DFT results

a (1 0 0)-oriented Au1 Ga2 Pt2 surface (P4/mbm) (14.8 Å thick film) was studied in r²SCAN, where its calculated band gap E_g equals 0.00 eV.
Within HSE, ordered CuTe0.5S0.5 (P21) is found to have a calculated band gap E_g of 0.00 eV.